Calculated properties

Ag3 Hf1 In1 Te4 (#215) by r2SCAN+rVV10 → average Bader charge of Ag 0.12 e, average Bader charge of In 0.59 e, average Bader charge of Hf 1.67 e, average Bader charge of Te -0.65 e
Sc2(TeO3)3 (P63/m) by DFT-r2SCAN → average Bader charge of Sc 2.16 e, average Bader charge of Te 2.35 e, average Bader charge of O -1.26 e
C1 F2 Tb1 Y1 (#156) by DFT-r2SCAN → average Bader charge of Tb 1.94 e, average Bader charge of Y 2.03 e, average Bader charge of C -2.26 e, average Bader charge of F -0.86 e
Ca1 Mo1 O6 Sr2 (#59) by DFT-r2SCAN → average Bader charge of Sr 1.65 e, average Bader charge of Ca 1.56 e, average Bader charge of Mo 2.90 e, average Bader charge of O -1.29 e